Calculated properties

Q: What does HSE give for manganese titanate-I (temperature: 300)?
A: The HSE06-BTE ratio of four-phonon to total scattering for heat-conducting modes at T = 300 K is 7.8 % and the thermal-conductivity-weighted median phonon mean free path at 300 K from HSE06 BTE calculations is 38.9 nm.

Q: What does HSE give for monoclinic Ti2P2O12S (space group Pc, monoclinic)?
A: The theoretical band gap is 4.6 eV.

Task: estimate the r2SCAN, quasi-harmonic to first order result for tetragonal BiIr2Sm5 (space group I4/mcm, tetragonal).
Answer: α_V/3 at 300 K (r2SCAN) 14.51 ppm/°C, mean α_L (r²SCAN, 300–1000 K) 15.1 ppm/°C, average Grüneisen parameter at 300 K (r2SCAN) 1.61 and thermal pressure coefficient αK_T at 300 K calculated with r²SCAN 2.46 MPa/K

Q: What does r2SCAN+rVV10 give for a (102)-oriented surface of orthorhombic Li2OHI (space group Pnma, orthorhombic)?
A: The surface energy is 0.3 J/m².

Q: What does r2SCAN's bands fitted to HSE06's (with spin-orbit coupling) give for orthorhombic Al2MgGeN4 (space group Pmn2_1, orthorhombic) (temperature: 300, bands: hse06, carriers: holes, doping: 19)?
A: The bandgap of the input band structure (HSE06 with SOC) is 4.84 eV.

Q: What does r²SCAN give for tetragonal CuPdHf4 (space group P4/mmm, tetragonal)?
A: The spectral width of the hyperbolic region is 0.00 eV, the CIELAB chroma is 1, the color coordinate L* is 79, the a* (redness/greenness) is 0.00, the b* (yellowness/blueness) is 0.0 and the minimum plasma frequency over polarization directions is 2.62 eV.

Q: What does r²SCAN give for a (101)-oriented surface of tetragonal Ag6SiO8S (space group I4_1/amd, tetragonal)?
A: The ionization energy is 5.9 eV.

Q: What does r²SCAN give for orthorhombic PtGeS (space group Pca2_1, orthorhombic)?
A: The enthalpy of formation is -0.7 eV/atom.

Q: What does an independent-particle absorption spectrum (r2SCAN, shifted to HSE06's gap) give for tetragonal SnGeO4 (space group I4_1md, tetragonal)?
A: The theoretical energy of the absorption threshold above the fundamental gap is 0.76 eV, the double refraction for 589 nm light is 0.072 and the index of refraction n for 589 nm light is 1.98.

Q: What does r²SCAN give for zinc-blende magnesium telluride?
A: The r2SCAN Boltzmann-transport lattice thermal conductivity κ_l along the best-conducting direction at 300 K is 18.18 W/(m·K).

Task: estimate the r2SCAN+rVV10 result for a (102)-oriented surface of tetragonal InCd2AgSe4 (space group I-42m, tetragonal).
Answer: ionization energy 5.8 eV

Task: estimate the r²SCAN result for monoclinic Gd2NaTe3 (space group C2/m, monoclinic).
Answer: theoretical band gap 0.0 eV

Task: estimate the r2SCAN+rVV10 result for a (010)-oriented surface of monoclinic K3SbO4 (space group P2/c, monoclinic).
Answer: surface energy 0.5 J/m²

Q: What does r2SCAN+U give for orthorhombic copper niobate?
A: The mean free path at which the normalized cumulative κ_ph reaches 0.5 at 300 K in r²SCAN+U BTE calculations is 19.3 nm, the relative weight of four-phonon processes in the scattering of heat-conducting phonons at 300 K (r2SCAN+U Boltzmann transport) is 7.3 % and the r2SCAN+U lattice thermal conductivity at 300 K for a grain size of 50 nm, normalized to the bulk value is 70.8 %.

Q: What does DD-r2SCANH with spin-orbit coupling give for orthorhombic WCa2SrN4 (space group Pbca, orthorhombic)?
A: The theoretical band gap is 4.3 eV.

Q: What does Meep, on r2SCAN give for μ-Fe7Ta6?
A: The wire-grid polarizer extinction ratio at 193 nm is 18.6 dB and the wire-grid polarizer transmittance at 193 nm is 32 %.

Q: What does Boltzmann equation in the hybrid HSE06, with Sn's mass set to 27 give for Cu2CdSnSeS3 (space group Cm) (temperature: 300, mass of: Sn, mass: 27.0)?
A: The coherence fraction κ_C/κ_L at 300 K (HSE06 phonon BTE, one element's mass changed) is 2.25 %, the 4ph share of the total scattering rate of heat-carrying phonons at 300 K (HSE06 phonon BTE, mass substitution on one element) is 16.9 %, the κ_L-weighted median phonon MFP at 300 K (HSE06 BTE, one element's atomic mass modified) is 176.9 nm, the lattice thermal conductivity along the a axis at 300 K from the Boltzmann transport equation using HSE06, with the mass of one element altered is 4.87 W/(m·K), the b-axis lattice thermal conductivity κ_lat at 300 K with mass substitution on one element (HSE06, phonon BTE) is 4.09 W/(m·K) and the κ_lat,c (300 K, BTE, HSE06, mass substitution on one element) is 4.52 W/(m·K).

Q: What does r²SCAN give for cubic Zn3NiTi (space group Pm-3m, cubic)?
A: The enthalpy of formation is -0.3 eV/atom.

Q: What does r²SCAN give for rhombohedral Cu17Y2 (space group R-3m, rhombohedral)?
A: The net spin moment is 0.0 μ_B/atom.

Q: What does r²SCAN give for TiGeO4 (space group Cmmm)?
A: The a-axis lattice thermal conductivity at 300 K (r2SCAN, phonon BTE) is 12.61 W/(m·K), the phonon thermal conductivity along b at 300 K from r²SCAN Boltzmann transport calculations is 16.23 W/(m·K), the r2SCAN BTE lattice thermal conductivity along c at 300 K is 27.50 W/(m·K), the thermal-conductivity-weighted median phonon mean free path at 300 K from r2SCAN BTE calculations is 22.7 nm, the isotopically pure average lattice thermal conductivity at 300 K (r2SCAN, BTE) is 19.08 W/(m·K) and the τ_4ph⁻¹/τ_tot⁻¹ for heat-carrying modes (r2SCAN-BTE, T = 300 K) is 7.2 %.

Q: What does r2SCAN+U give for monoclinic FeCu2Na3O6 (space group C2/m, monoclinic)?
A: The theoretical E_P at the smallest direct gap is 0.06 eV, the theoretical energy of the absorption threshold above the fundamental gap is 0.22 eV, the double refraction for 589 nm light is 1.715 and the index of refraction n for 589 nm light is 2.75.

Q: What does r²SCAN give for a (20-21)-oriented surface of NiAs-type scandium monotelluride (space group P6_3/mmc, hexagonal)?
A: The work function φ is 3.1 eV.

Q: What does r2SCAN with the coupling to phonons give for orthorhombic Al3Ca2 (space group Fdd2, orthorhombic)?
A: The Sommerfeld coefficient γ (r2SCAN, SOC-corrected where applicable) is 7.59 mJ/(mol K²).

Q: What does anisotropic Eliashberg theory in r2SCAN give for orthorhombic ZrGeSi (space group Cmcm, orthorhombic) (spin-orbit: if heavy)?
A: The r2SCAN superconducting critical temperature from the anisotropic Eliashberg equations with any spin–orbit coupling (SOC) correction applied is 0.0 K.